DFT results

PBE0-D3(BJ) predicts that the gas-phase reaction Ba(OEt)2 → Ba(OEt) + OEt has an initial-state Ba-O bond length for the ligand that is lost of 2.253 Å, a total Mayer-Wiberg bond order to the leaving ligand of 0.33, a relaxed bond stiffness (inverse compliance) of the bond being cleaved of 175 N/m, a q_Bader(LG), reactant (LG = leaving group) of -0.79 e and an electronic dissociation energy with fragments kept at their geometries in the reactant of 383 kJ/mol. PBE0-D3(BJ) predicts that the gas-phase reaction Ba(acac)2 → Ba(acac) + acac (acac: acetylacetonato) has an initial-state Ba-O bond length for the ligand that is lost of 2.534 Å, a total Mayer-Wiberg bond order to the leaving ligand of 0.25, a q_Bader(LG), reactant (LG = leaving group) of -0.86 e and an electronic dissociation energy with fragments kept at their geometries in the reactant of 524 kJ/mol.